Computed values

r²SCAN+rVV10 gives a (100) slab of NbTi₄N₄ (I4/m, No. 87) (slab thickness = 13.3 Å) a density of states within about 0.2 eV of the Fermi level of 0.489 states/eV per atom.
hybrid DFT (HSE06) predicts that a (010) slab of In₂Co (Fddd, No. 70) (slab thickness = 4.7 Å) has a density of states within about 0.2 eV of the Fermi level of 0.280 states/eV per atom, a spin polarisation near the Fermi level of 10.72 % and a largest spin moment on one atom of 1.917 μB.
optPBE-vdW gives a (100) slab of IrSi (P2₁/c, No. 14) (slab thickness = 12.6 Å) a density of states within about 0.2 eV of the Fermi level of 0.416 states/eV per atom.
HISS gives the (10-11) surface of Nb6Ru7 (R-3m) (13.1 Å film) a density of states within about 0.2 eV of the Fermi level of 0.635 states/eV per atom.
rev-vdW-DF2 predicts that BaPt2As (I-42d) has a density of states within about 0.2 eV of the Fermi level of 0.330 states/eV per atom.
r²SCAN+SOC predicts that the (110) surface of La4Sc (I4/mmm) (5.1 Å film) has a density of states within about 0.2 eV of the Fermi level of 2.062 states/eV per atom.
HSEsol gives a thin (100)-oriented layer of Al₂AuPtLa (slab thickness of about 9 Å, indexed in the ordered cell, Al atoms nearest the surface replaced with Mg) a density of states within about 0.2 eV of the Fermi level of 0.473 states/eV per atom.
optPBE-vdW gives a thin (110)-oriented layer of SnCu₂LaSb (~9 Å thick ({100} of the parent tetragonal lattice), outermost Cu replaced by Au) a density of states within about 0.2 eV of the Fermi level of 0.440 states/eV per atom.
SG4 gives a thin (110)-oriented layer of Ga₂Pd₂PtRh (slab thickness of about 7 Å, indexed in the ordered cell, Ga atoms nearest the surface replaced with Sn) a density of states within about 0.2 eV of the Fermi level of 0.580 states/eV per atom.
HISS gives the (110) surface of Ta4W4Mo3 (C2/m) (8.9 Å film) a density of states within about 0.2 eV of the Fermi level of 0.608 states/eV per atom.
WC gives MgRuIrGe (F-43m) a density of states within about 0.2 eV of the Fermi level of 0.409 states/eV per atom and a mean Fermi velocity of 6.226 10⁵ m/s.
DFT-PBEsol predicts that CoGdSi₃ (I4mm, No. 107) has a density of states within about 0.2 eV of the Fermi level of 0.336 states/eV per atom, a spin polarisation near the Fermi level of -11.20 % and a largest spin moment on one atom of 6.913 μB.
PBEsol+SOC gives FeRuLaP₂ (I4̄m2, No. 119) a density of states within about 0.2 eV of the Fermi level of 0.668 states/eV per atom.
DFT-PBEsol gives a (110) slab of CrMo₄ (I4/m, No. 87) (slab thickness = 14.6 Å) a density of states within about 0.2 eV of the Fermi level of 0.809 states/eV per atom.
optPBE-vdW gives a (101) slab of Al₅Rh₄Ru (P4/mmm, No. 123) (slab thickness = 11.7 Å) a density of states within about 0.2 eV of the Fermi level of 0.433 states/eV per atom.
HISS predicts that the (11-20) surface of Fe3Co2Ni (P3m1) (3.7 Å film) (remark: not the ground state; doubtful: the cells may be in different spin or electronic states, so their differences needn't come from the stated change) has a density of states within about 0.2 eV of the Fermi level of 0.102 states/eV per atom and a spin polarisation near the Fermi level of 90.81 %.
GAM predicts that the (11-20) surface of SrRh2Zn (R-3m) (10.9 Å film) has a density of states within about 0.2 eV of the Fermi level of 0.974 states/eV per atom.
HISS predicts that a (110) slab of Zn₂Lu (Imma, No. 74) (slab thickness = 9.1 Å) has a density of states within about 0.2 eV of the Fermi level of 0.443 states/eV per atom.
rev-vdW-DF2 predicts that the (11-20) surface of PtAg2Cu4 (R3m) (4.1 Å film) has a density of states within about 0.2 eV of the Fermi level of 0.566 states/eV per atom.
WC predicts that the (010) surface of Fe2CoNi3 (Cmmm) (15.7 Å film) has a density of states within about 0.2 eV of the Fermi level of 0.818 states/eV per atom, a spin polarisation near the Fermi level of -61.69 % and a largest spin moment on one atom of 3.076 μB.
DFT (LDA) predicts that a (101) slab of Fe₂Sr₂BaO₆ (I4/mmm, No. 139) (slab thickness = 11.3 Å) (remark: not the ground state) has a density of states within about 0.2 eV of the Fermi level of 0.442 states/eV per atom, a spin polarisation near the Fermi level of -54.26 % and a largest spin moment on one atom of 3.698 μB.
HISS predicts that Co₂Cr (Cmcm, No. 63) has a density of states within about 0.2 eV of the Fermi level of 0.608 states/eV per atom.
DFT (r2SCAN) predicts that the (110) surface of Ru2CoCuAl2 (P4/mmm) (8.2 Å film) has a density of states within about 0.2 eV of the Fermi level of 0.927 states/eV per atom.
DFT-PBEsol predicts that a thin (010)-oriented layer of Ag₃O₄ (thickness of about 9 Å, with substitution of the outermost O by S) has a density of states within about 0.2 eV of the Fermi level of 0.420 states/eV per atom.